Simulation summary

crystal  system  method  remark  spin-up minus spin-down electron count in the atom's Voronoi cell [electrons]
4H-SiC  substitutional rhenium on the silicon site, 4H polytype, charge +2, spin 1/2, on the quasi-cubic site of Si, about C1 symmetry, nucleus: Si with 4 C at 1.86 to 1.93 Å, 3.11 Å from the atom with the most spin  r²SCAN on HSE06 geometries  -  0.015
baddeleyite-type HfO2  substitutional lanthanum on the hafnium site next to substitutional sulfur on the oxygen site, charge 0, spin 1/2, on the O site with 3 Hf at a mean 2.08 Å, about C1 symmetry, nucleus: Hf with 6 O at 2.05 to 2.20 Å and 1 S at 2.49 Å, 2.49 Å from the atom with the most spin  HSE06  this charge is never the stable one  0.002